We ran r²SCAN on Al4 Ga1 N2 P3 in I-4m2, no. 119 (remark: doubtful: the gap is so narrow that the bands may be inverted) and found that its hole conductivity effective mass (directional harmonic mean) is 0.318 mₑ.
We ran AM05 on Pb2TeO5 in C2/m and found that its hole conductivity effective mass (directional harmonic mean) is 1.496 mₑ.
We ran HLE17 on Cd5 S3 Se3 Zn1 in Pm, no. 6 and found that its hole conductivity effective mass (directional harmonic mean) is 0.461 mₑ.
When BSi2P in I-42d is calculated with r²SCAN, the hole conductivity effective mass (directional harmonic mean) is 0.284 mₑ.
When Ca1 F4 Mg1 in P4/mmm, no. 123 is calculated with HLE16, the hole conductivity effective mass (directional harmonic mean) is 2.420 mₑ.
We ran LDA on As1 Li2 S2 Se2 Tl1 in Fmm2, no. 42 and found that its hole conductivity effective mass (directional harmonic mean) is 0.384 mₑ, its max. Γ phonon freq. (computed cell) is 384.9 cm⁻¹ and its energy relative to the composition-weighted average of Li2TlAsS4 and Li2TlAsSe4 in their I-42m forms is -2.941 meV/atom.
We ran SCAN on Al5P2As2Sb in Cm and found that its hole conductivity effective mass (directional harmonic mean) is 0.357 mₑ.
When Hf1 Mg2 O6 Ti1 in R3, no. 146 is calculated with TPSS, the hole conductivity effective mass (directional harmonic mean) is 1.851 mₑ.
We ran r2SCAN+rVV10 on Br6 Li2 Re1 in P-31m, no. 162 (remark: not the ground state; doubtful) and found that its hole conductivity effective mass (directional harmonic mean) is 1.442 mₑ.
When Sb2InSe4Cl in P-1 is calculated with GGA-PBEsol (remark: doubtful), the hole conductivity effective mass (directional harmonic mean) is 0.691 mₑ.
We ran vdW-DF-cx on SrCaMg4O6 in C2 and found that its hole conductivity effective mass (directional harmonic mean) is 0.970 mₑ.
When Fe4As4Te3Se in P1 is calculated with r²SCAN (remark: doubtful), the hole conductivity effective mass (directional harmonic mean) is 1.226 mₑ.
When As4 Be1 Ge2 Zn1 in C2, no. 5 is calculated with GGA-PBEsol, the hole conductivity effective mass (directional harmonic mean) is 0.134 mₑ.
We ran r2SCAN+D3(BJ) on La2Bi2O4IBr3 in I4mm and found that its hole conductivity effective mass (directional harmonic mean) is 1.643 mₑ, its median photon energy of the optical transitions is 6.519 eV and its energy relative to the composition-weighted average of LaBiO2I2 and LaBiO2Br2 in their P4mm forms is 17.42 meV/atom.
We ran TM on Se4 Te1 Zr1 in C2/m, no. 12 and found that its hole conductivity effective mass (directional harmonic mean) is 0.211 mₑ.
We ran TASK on a two-dimensional crystal of CdCl2-type NiO2 (3L) and found that its hole conductivity effective mass (directional harmonic mean) is 3.344 mₑ.
When a two-dimensional crystal of ordered WSe0.5Te1.5 in P2/m, no. 10 (2L) is calculated with rev-vdW-DF2, the hole conductivity effective mass (directional harmonic mean) is 1.942 mₑ.
When SrGeV2O8 in C2/m is calculated with GGA-PBEsol, the hole conductivity effective mass (directional harmonic mean) is 1.835 mₑ.
When FrLiMgTe2 in I-4m2 is calculated with r2SCAN+D3(BJ)-ATM, the hole conductivity effective mass (directional harmonic mean) is 0.662 mₑ.
We ran vdW-DF-cx on Br2 Cl2 Mg1 Rb2 in I4/mmm, no. 139 and found that its hole conductivity effective mass (directional harmonic mean) is 2.027 mₑ.
We ran LDA on Te4AsP3S2 in Cm (remark: doubtful) and found that its hole conductivity effective mass (directional harmonic mean) is 0.223 mₑ and its energy relative to the composition-weighted average of Te2As2S and Te2P2S in their R-3m forms is 5.012 meV/atom.
We ran mBEEF on Br6 Ge2 Pb1 in C2/m, no. 12 (remark: doubtful) and found that its hole conductivity effective mass (directional harmonic mean) is 1.207 mₑ.
We ran LDA on Ba1 Bi1 Ca2 Na3 Sb2 in Amm2, no. 38 and found that its hole conductivity effective mass (directional harmonic mean) is 0.223 mₑ.
We ran r2SCAN+rVV10 on Pb4 S1 Se2 Te1 in P4/mmm, no. 123 and found that its hole conductivity effective mass (directional harmonic mean) is 0.133 mₑ.
We ran GLLB-SC on ordered SnTe0.625S0.375 in Cm, no. 8 and found that its hole conductivity effective mass (directional harmonic mean) is 0.455 mₑ.
We ran r2SCAN+SOC on MgCd4Te5 in R3m and found that its hole conductivity effective mass (directional harmonic mean) is 0.220 mₑ.
We ran rVV10 on As1 Cl1 Se1 in P3m1, no. 156 and found that its hole conductivity effective mass (directional harmonic mean) is 0.742 mₑ, its isotropic shear modulus μ (Hill approximation) is 18.64 GPa, its Hill Young's modulus EH is 47.15 GPa, its C11 is 83.77 GPa, its C12 is 24.32 GPa and its C13 is 16.97 GPa.
When Br4 I2 K2 Ti1 in C2/m, no. 12 is calculated with TPSS (remark: doubtful), the hole conductivity effective mass (directional harmonic mean) is 1.665 mₑ.
When HgZn3Se4 in P3m1 is calculated with r2SCAN+SOC, the hole conductivity effective mass (directional harmonic mean) is 0.229 mₑ.
We ran mTASK on Mg3 Se1 Te2 in Cc, no. 9 (remark: doubtful) and found that its hole conductivity effective mass (directional harmonic mean) is 0.784 mₑ.
We ran LDA on a two-dimensional crystal of Ca1 Cd1 I4 in C2/m, no. 12 (2L) (remark: doubtful) and found that its hole conductivity effective mass (directional harmonic mean) is 1.095 mₑ.
We ran HSE on Hf1 O3 Zn1 in R3c, no. 161 and found that its hole conductivity effective mass (directional harmonic mean) is 2.526 mₑ.